PBEsol+DMFT run on monoclinic Ba2FeSe (P21/m) finished: max. long-lived d moment (PM state) = 2.516 μ_B, max. d-shell μ_inst = 2.668 μ_B
r2SCAN+SOC run on orthorhombic ordered Ba0.5Ca0.5Au5 (Pmmm) finished: density of states within about 0.4 eV of the Fermi energy = 0.350 states/eV per atom
PBEsol+DMFT run on CoCuAl4 (P3m1), neutral Co vacancy, 24-atom cell finished: max. long-lived d moment (PM state) = 0.288 μ_B, max. d-shell μ_inst = 1.348 μ_B
SCAN+rVV10 run on orthorhombic RuAl6 (Cmcm), substitutional Co impurity at the Ru site (Co_Ru), 1 of 4 replaced (remark: doubtful: it includes the strain energy of another functional's geometry) finished: substitution energy = 1.32 eV
SCAN+rVV10 run on hexagonal Ru2B3 (P63/mmc), substitutional Al impurity at the B site (Al_B) (6-fold site), 1 of 24 replaced finished: density of states within about 0.4 eV of the Fermi energy = 0.220 states/eV per atom
DFT (PBEsol) run on monoclinic Mg3Zn2CdSe3Te3 (Cm) finished: longitudinal sound speed in the polycrystalline material = 3.880 km/s, polycrystalline transverse sound velocity = 1.919 km/s, Debye temperature derived from elastic moduli = 210.7 K
r2SCAN meta-GGA run on trigonal CoSb2O6(11-20) surface (P-31m), 10.4 Å thick film (remark: not the ground state) finished: nearest-neighbor distance averaged over all atoms = 1.973 Å, film thickness t from the outermost nuclear positions = 9.815 Å, shortest interatomic distance = 1.901 Å
rVV10 run on rock salt CaO (Fm-3m), substitutional Bi impurity at the Ca site (Bi_Ca), 1 of 16 replaced finished: total spin moment m_s of the cell = 0.998 μ_B, maximum atom-resolved spin moment = 0.259 μ_B
DFT-LDA run on Ni4CuAg (P-1) finished: net magnetic moment μ = 0.28 μB/atom
DFT (PBEsol) run on monoclinic Pd6Au5Ag (P2/m) finished: volume per atom = 15.7 Å3/atom
r2SCAN meta-GGA run on tetragonal LiZnCdGaSe4 (I-4) finished: Voigt–Reuss–Hill shear modulus = 20.72 GPa, Young's modulus (Voigt–Reuss–Hill average) = 54.40 GPa, highest Γ-point phonon frequency of the simulation cell = 333.7 cm-1, mixing enthalpy with respect to I-42m LiZn2GaSe4 and I-42m LiCd2GaSe4 = -0.772 meV/atom, ν_H = 0.313, longitudinal sound speed in the polycrystalline material = 3.965 km/s
OFR2 run on tetragonal In4Sc2Ag5Pd (I4mm) (remark: doubtful: it includes the strain energy of another functional's geometry) finished: mixing enthalpy with respect to P4/mmm In2ScPd3 and P4/mmm In2ScAg3 = -12.31 meV/atom
SCAN run on tetragonal ordered Mg0.5Cd0.5Te (P4/mmm) finished: density of states within about 0.4 eV of the Fermi energy = 0.307 states/eV per atom, mixing enthalpy with respect to Fm-3m CdTe and Fm-3m MgTe = 9.916 meV/atom
rVV10 run on monoclinic ordered Sn0.8Ge0.2S0.2Se1.8 (Cm), freestanding sheet, 2 monolayers (remark: doubtful) finished: ionization energy = 5.99 eV
MACE-MPA-0 (machine-learned potential) run on SnAs (I4mm), neutral As vacancy, 32-atom cell, Sn-rich finished: formation energy = 0.59 eV
PET-OMat-S (machine-learned potential) run on orthorhombic Mn2Co3Si(010) surface (Cmmm), 17.9 Å thick film finished: surface energy γ = 2.05 J m⁻²